Within DFT-PBEsol, a neutral Hf self-interstitial in baddeleyite-type hafnium oxide (O-rich case, periodic cell with 24 atoms) (remark: doubtful: it includes the strain energy of another functional's geometry) is found to have a formation enthalpy of 16.14 eV. A neutral missing W atom (site 1 of 2) in TaW₃Si₈ [No. 47] (24-atom simulation cell, with respect to the elemental phases) was studied in DFT (LDA) (remark: doubtful: it includes the strain energy of another functional's geometry), where its formation enthalpy equals 4.14 eV. Within SevenNet-l3i5 (machine-learned potential), a neutral Cu interstitial defect in antifluorite potassium oxide (K-rich case, periodic cell with 48 atoms) is found to have a formation enthalpy of 2.28 eV. Within DFT-PBE, a neutral Ni vacancy in CoNi2S4 [I41/amd] (28-atom cell, from the pure elements) is found to have a formation enthalpy of 2.13 eV.